First-principles data

ordered Se1.5S5.5As (P-1), -0.8% uniaxial deformation along [001]
functional: PBE+D3(BJ)
harmonic average of the effective mass of holes over crystal directions: 1.216 m_e
strain-induced change in total energy: 0.187 meV per atom
uniaxial stress (tension positive): -0.280 GPa

Ge3SO6 (P21/m)
functional: rev-vdW-DF2
harmonic average of the effective mass of holes over crystal directions: 2.117 m_e

ordered W0.5Mo0.5O3 (Cmm2)
functional: PBE
remark: doubtful
harmonic average of the effective mass of holes over crystal directions: 1.747 m_e

ZnSiSe3 (Cm), pressurized to 0.5 GPa
functional: optB88-vdW
harmonic average of the effective mass of holes over crystal directions: 0.525 m_e

ordered Ge0.5Si0.5O2 (I-4), at the lattice parameters of SnSiO4
functional: PBEsol
remark: doubtful
harmonic average of the effective mass of holes over crystal directions: 3.954 m_e

Li3Hg2SbO6 (C2/m)
functional: LDA
harmonic average of the effective mass of holes over crystal directions: 1.189 m_e

Cs4BiNbCl12 (P-3m1)
functional: PBE
harmonic average of the effective mass of holes over crystal directions: 3.138 m_e

La2ScAlO6 (R-3)
functional: PBEsol
remark: doubtful
harmonic average of the effective mass of holes over crystal directions: 0.999 m_e

GaAl2N3 (P3m1), +3% shear, axes [11-20] and [1-100]
functional: PBEsol+D3
remark: doubtful
harmonic average of the effective mass of holes over crystal directions: 0.584 m_e

Ta2NbVO10 (Amm2)
functional: r²SCAN+D3(BJ)
remark: doubtful
harmonic average of the effective mass of holes over crystal directions: 2.745 m_e

ordered Zr0.75Hf0.25O2 (P4/mmm), pressurized to 4.5 GPa
functional: LDA
remark: doubtful
harmonic average of the effective mass of holes over crystal directions: 0.706 m_e

BaCdAsF (P4/nmm), +3% uniaxial deformation along [001]
functional: r2SCAN
harmonic average of the effective mass of holes over crystal directions: 0.419 m_e
strain-induced change in total energy: 4.402 meV per atom
uniaxial stress (tension positive): 1.514 GPa

In3AlN4 (Cm), +1.5% biaxial strain in the (001) plane, other dimensions held
functional: RPBE
remark: doubtful: the gap is so narrow that the bands may be inverted
harmonic average of the effective mass of holes over crystal directions: 0.139 m_e

alpha-silicon nitride (P31c), biaxially strained by +1.6% in the (10-10) plane
functional: RPBE
remark: doubtful
harmonic average of the effective mass of holes over crystal directions: 1.465 m_e

lead metastannate (P4mm)
functional: LDA
remark: doubtful
harmonic average of the effective mass of holes over crystal directions: 1.674 m_e

molybdenum ditelluride, freestanding sheet
functional: MS2
harmonic average of the effective mass of holes over crystal directions: 0.673 m_e

LuAlTa2O8 (P2)
functional: PBEsol
harmonic average of the effective mass of holes over crystal directions: 1.855 m_e

gallium niobate (Pmc21)
functional: PBEsol
harmonic average of the effective mass of holes over crystal directions: 3.685 m_e
Hill-averaged shear modulus G_H: 19.48 GPa
E_VRH: 47.15 GPa

Na5LiF6 (C2/m), -1% uniaxial deformation along [100]
functional: PBE
remark: doubtful
harmonic average of the effective mass of holes over crystal directions: 2.567 m_e

ordered Mg0.375Zn0.625O (Imm2)
functional: PBE
harmonic average of the effective mass of holes over crystal directions: 0.944 m_e

ordered Sn0.5Si0.5O2 (C2), biaxially strained by +2% in the (010) plane
functional: LDA
remark: doubtful
harmonic average of the effective mass of holes over crystal directions: 6.223 m_e

Ti2N2O (Cmc21), biaxially strained by -1% in the (100) plane
functional: rSCAN
remark: doubtful
harmonic average of the effective mass of holes over crystal directions: 2.075 m_e

YSc4InN6 (C2/m), biaxially strained by +1.6% in the (001) plane
functional: PBEsol
harmonic average of the effective mass of holes over crystal directions: 0.470 m_e
strain-induced change in total energy: 7.894 meV per atom
direction-averaged in-plane stress σ_ip (positive for tension): 6.648 GPa

Sc5InN6 (C2/m), biaxially strained by +2% in the (001) plane
functional: PBEsol
harmonic average of the effective mass of holes over crystal directions: 0.538 m_e
strain-induced change in total energy: 11.09 meV per atom
direction-averaged in-plane stress σ_ip (positive for tension): 7.500 GPa